DFT results

At the PBEsol+DMFT level, cubic BRu6Sc2 in Fm-3m, #225 shows a max. long-lived d moment (PM state) of 0.179 μB, a largest instantaneous d-shell magnetic moment of 1.527 μB and a ratio of the quasiparticle effective mass to the band mass of 1.200. At the PBEsol+DMFT level, rhombohedral CoCu2W in R-3m, #166 shows a max. long-lived d moment (PM state) of 1.124 μB, a largest instantaneous d-shell magnetic moment of 1.738 μB and a ratio of the quasiparticle effective mass to the band mass of 2.856. At the PBEsol+DMFT level, rhombohedral MoV4 in R-3m, #166 shows a max. long-lived d moment (PM state) of 0.312 μB, a largest instantaneous d-shell magnetic moment of 1.906 μB and a ratio of the quasiparticle effective mass to the band mass of 1.298. According to PBEsol+DMFT, monoclinic Cs2NiRhS4 in P2/c, #13 (-3% strain along [010], no Poisson relaxation) has a max. long-lived d moment (PM state) of 0.649 μB, a largest instantaneous d-shell magnetic moment of 1.217 μB and a ratio of the quasiparticle effective mass to the band mass of 1.817.